Simulation summary

transition-state theory on HSE06-D3(BJ)//r2SCAN+rVV10 gives the reaction [C4H12NSi]* + Ru(tmm)(CO)3 → [C4H12NSi]Ru(tmm)(CO)2* + CO (Ru(tmm)(CO)3 = tricarbonyl(trimethylenemethane)ruthenium) at a full inhibitor layer of bis(dimethylamino)dimethylsilane (bound by SiMe2(NMe2)2 + H* → SiC4H12N* + C2H7N; 2.0 per nm²) on amorphous MoO3 slab with a surface OH density of 4.1 per nm², modeling the native oxide on molybdenum (1.46 nm² supercell, gas pressure 10 Pa) (remark: not checked against measurements; an unconfirmed saddle; one patch of a glass that a learned potential made; with estimated vibrations) a log10 of the net rate per site in s⁻¹, ignoring competing reactions (150 °C) of -16.2, a log10 of the net rate per site in s⁻¹, ignoring competing reactions (250 °C) of -13.2 and a log10 of the net rate per site in s⁻¹, ignoring competing reactions (350 °C) of -11.2.

transition-state theory on r2SCAN+rVV10 gives the reaction [C5H7N2]* + Ru(tmm)(CO)3 → [C5H7N2]Ru(tmm)(CO)2* + CO (Ru(tmm)(CO)3 = tricarbonyl(trimethylenemethane)ruthenium) at a full inhibitor layer of 1,3-dimethylimidazol-2-ylidene (bound by IMe → C5H7N2* + ½ H2; 3.4 per nm²), less one molecule per cell, on bare Cu(111) (1.48 nm² cell, gas at 10 Pa) (remark: not checked against measurements; from a constrained structure, not a true saddle; the final products' energy is unknown; with estimated vibrations) a log10 of the net rate per site in s⁻¹, ignoring competing reactions (150 °C) of -33.0, a log10 of the net rate per site in s⁻¹, ignoring competing reactions (250 °C) of -26.9 and a log10 of the net rate per site in s⁻¹, ignoring competing reactions (350 °C) of -22.7.

transition-state theory on optB88-vdW//r2SCAN+rVV10 gives the reaction O-[C3H9Si]* + HfCl4 → O-HfCl3* + [C3H9Si]Cl at a full inhibitor layer of (dimethylamino)trimethylsilane (bound by SiMe3(NMe2) + H* → SiC3H9* + C2H7N; 3.1 per nm²), less one molecule per cell, on hydroxylated m-HfO2(-111) (2.3 terminal OH/nm², 2.3 bridging OH/nm²) (1.31 nm² supercell, gas pressure 10 Pa) (remark: not checked against measurements; the reference layer relaxed to a lower form; with estimated vibrations) a log10 of the net rate per site in s⁻¹, ignoring competing reactions (150 °C) of -3.4, a log10 of the net rate per site in s⁻¹, ignoring competing reactions (250 °C) of -0.3 and a log10 of the net rate per site in s⁻¹, ignoring competing reactions (350 °C) of 1.9.

transition-state theory on optB88-vdW//r2SCAN+rVV10 gives the reaction HfCl4 → HfCl3* + Cl* at a full inhibitor layer of aniline (bound by aniline → C6H6N* + ½ H2; 3.4 per nm²), less one molecule per cell, on bare W-terminated (0001) surface of WC (0.88 nm² supercell, gas pressure 10 Pa) (remark: not checked against measurements; from a constrained structure, not a true saddle; the layer has a lower form; with estimated vibrations) a log10 of the net rate per site in s⁻¹, ignoring competing reactions (150 °C) of 4.2, a log10 of the net rate per site in s⁻¹, ignoring competing reactions (250 °C) of 4.1 and a log10 of the net rate per site in s⁻¹, ignoring competing reactions (350 °C) of 3.8.

transition-state theory on r2SCAN+rVV10 gives the reaction [C4H9S]* + HfCp(OMe)3 → OMe* + [C4H9S]Hf(C5H5)(OMe)2 (HfCp(OMe)3 = (cyclopentadienyl)trimethoxohafnium) at a full inhibitor layer of butanethiol (bound by BuSH → C4H9S* + ½ H2; 6.1 per nm²) on W (110), bare (1.48 nm² supercell, gas pressure 10 Pa) (remark: not checked against measurements; an inhibitor lifts off the surface, over an unknown barrier; from a constrained structure, not a true saddle; the final products' energy is unknown; with estimated vibrations) a log10 of the net rate per site in s⁻¹, ignoring competing reactions (150 °C) of -82.6, a log10 of the net rate per site in s⁻¹, ignoring competing reactions (250 °C) of -68.2 and a log10 of the net rate per site in s⁻¹, ignoring competing reactions (350 °C) of -58.4.

transition-state theory on r2SCAN+rVV10 gives the reaction Ge-H* + HfCp(NMe2)3 → Ge-Hf(C5H5)(NMe2)2* + HNMe2 (HfCp(NMe2)3 = (cyclopentadienyl)tris(dimethylamido)hafnium) on Si0.5Ge0.5(100)-(2×1) with the dangling bond of each dimer atom saturated by one H (1.22 nm² supercell, gas pressure 10 Pa) (remark: this method missed its lab check on sticking probabilities; one random arrangement of the alloy) a log10 of the net rate per site in s⁻¹, ignoring competing reactions (150 °C) of 1.4, a log10 of the net rate per site in s⁻¹, ignoring competing reactions (250 °C) of 0.6, a log10 of the net rate per site in s⁻¹, ignoring competing reactions (350 °C) of 0.1 and a log10 of the net rate per site in s⁻¹, ignoring competing reactions (450 °C) of -0.2.

transition-state theory on r2SCAN+rVV10 gives the reaction Mo(CO)6 → Mo(CO)5* + CO* at a full inhibitor layer of ethanethiol (bound by EtSH → C2H5S* + ½ H2; 5.0 per nm²) on clean TiN(100) surface (1.78 nm² supercell, gas pressure 10 Pa) (remark: not checked against measurements; its electronic state is in doubt; the product can fall back, so it assumes a further step that takes 1 s; with estimated vibrations) a log10 of the net rate per site in s⁻¹, ignoring competing reactions (150 °C) of -23.4, a log10 of the net rate per site in s⁻¹, ignoring competing reactions (250 °C) of -21.1 and a log10 of the net rate per site in s⁻¹, ignoring competing reactions (350 °C) of -20.2.

transition-state theory on HSE06-D3(BJ)//r2SCAN+rVV10 gives the reaction MoO(OH)(acac)2* + H2 → (MoO(OH)(acac)2·H2)* (with its H-H bond parted) on AlN(0001), with NH2 on three in four of the top Al atoms and NH3 on the rest, carrying the product of N-H* + MoO2(acac)2 → N-MoO(OH)(acac)2* (1.00 nm² supercell, gas pressure 10 Pa) (remark: not checked against measurements; its electronic state is in doubt; the path was followed in a higher electronic state; the polar slab has an unscreened field; the precursor's own reaction is doubtful; the product can fall back, so it assumes a further step that takes 1 s; the reference surface relaxed to a lower form; with estimated vibrations) a log10 of the net rate per site in s⁻¹, ignoring competing reactions (150 °C) of -14.5, a log10 of the net rate per site in s⁻¹, ignoring competing reactions (250 °C) of -11.0, a log10 of the net rate per site in s⁻¹, ignoring competing reactions (350 °C) of -9.8 and a log10 of the net rate per site in s⁻¹, ignoring competing reactions (450 °C) of -9.8.